First-principles data

Compound & Method & Temperature coefficient of the conduction band edge at 300 K (fixed lattice) [meV/K] & Zero-point renormalization of the conduction band minimum at fixed lattice parameters [meV] & Conduction band edge shift at 300 K (fixed lattice) [meV] \\
\hline
β-tantalum oxynitride & r²SCAN & -0.04 & -90 & -94 \\